With r2SCAN+rVV10, we obtain for the etch step *AlF + *NH + HF(g) → *AlF-F + *NH-H (HF splitting its H-F bond over AlF and NH) on AlN(10-10) surface with one terminal Al-F bond per top-layer Al and one terminal N-H bond per top-layer N (0.93 nm² cell) a final-state length of the newly formed Al–F bond of 1.72 angstrom and a final-state length of the newly formed N–H bond of 1.04 angstrom.